r2SCAN on HSE06 geometries gives a defect pair of H at an interstitial site and F at the O position in ferroelectric orthorhombic HfO2 (-1 charge state, spin-1/2, at the O site with 3 Hf neighbors at an average distance of 2.10 Å, near-C1 symmetry) (remark: this charge is never the stable one; the electron may be partly the host's own) a total net spin on fluorine atoms of 0.04 electrons, a total net spin on hydrogen atoms of 0.08 electrons, a total net spin on hafnium atoms of 0.59 electrons and a total net spin on oxygen atoms of 0.29 electrons.